DFT results

* ScInSi2O7 [Imma], -3% biaxial strain in the (001) plane: r²SCAN (remark: doubtful) hole conductivity effective mass (directional harmonic mean) 1.465 m_e
* tetragonal CoAl8 [I4/mmm]: HSE heat of formation -0.01 eV per atom
* orthorhombic Pb2Sn2SeS3 [Cmmm], uniaxial [001] strain of +0.5%: MACE-MPA-0 (machine-learned potential) strain energy Es 0.096 meV/atom, uniaxial stress (+ tensile, − compressive) 0.225 GPa
* Ca2PdGa3Al4 [P-4m2]: r²SCAN density of electronic states g(E) within roughly 0.2 eV on either side of the Fermi level 0.294 states/eV per atom, Voigt–Reuss–Hill shear modulus 33.01 GPa, VRH Young's modulus 85.95 GPa, elastic stiffness coefficient c11 108.7 GPa, elastic stiffness coefficient c12 48.15 GPa, elastic stiffness coefficient c13 50.76 GPa
* trigonal Zn6S2SeTe3 [P3m1]: Stillinger-Weber (force field) (remark: without LO-TO splitting) highest Γ-point phonon frequency 416 cm-1
* tetragonal EuSrTi2O6 [I-42m]: MACE-MPA-0 (machine-learned potential) (remark: without LO-TO splitting) highest Γ-point phonon frequency 753 cm-1
* orthorhombic CdSnAs2 (cadmium tin arsenide) [Pmm2]: r²SCAN V/N 28.4 A^3/atom
* cubic Ti3Pt [Pm-3n], [110], [001] shear strain component = +2.25%: r²SCAN theoretical VBM–CBM gap 0.00 eV [observed: unstrained Ti3Pt (A15, Pm-3n): band gap = 0 eV (a metal, no gap)]
* orthorhombic AgC6F5 (pentafluorophenylsilver) [Cmcm]: PBEsol+D3(BJ) theoretical VBM–CBM gap 2.88 eV
* tetragonal PtIn3 [I4/mmm]: r²SCAN+SOC V/N 20.8 A^3/atom
* BaRhBiO6 [P-31m]: AM05 density of electronic states g(E) within roughly 0.4 eV on either side of the Fermi level 0.336 states/eV per atom
* rhombohedral Bi2RuAlO6 [R-3]: LDA (VWN) theoretical VBM–CBM gap 0.00 eV
* tetragonal K2Mg2SbBi [P4mm]: HSE theoretical direct gap Eg,dir 1.446 eV, Voigt–Reuss–Hill shear modulus 14.85 GPa, VRH Young's modulus 36.65 GPa, elastic stiffness coefficient c11 54.58 GPa, elastic stiffness coefficient c12 7.34 GPa, elastic stiffness coefficient c13 12.89 GPa
* Ti12AlSi5C6 [P-62m]: PET-OMAD-S (machine-learned potential) Voigt–Reuss–Hill shear modulus 115.7 GPa, VRH Young's modulus 278.8 GPa, elastic stiffness coefficient c11 286.2 GPa, elastic stiffness coefficient c12 83.87 GPa, elastic stiffness coefficient c13 93.77 GPa, elastic stiffness coefficient c33 304.5 GPa
* hexagonal CoNi5 [P-62m], under biaxial strain of -2% in the (0001) plane: EAM (force field) V/N 10.7 A^3/atom
* triclinic C11H13ClN2O [P-1], +1.5% axial strain along [100] at fixed cross-section: r²SCAN+D3(BJ) (remark: doubtful) hole conductivity effective mass (directional harmonic mean) 5.548 m_e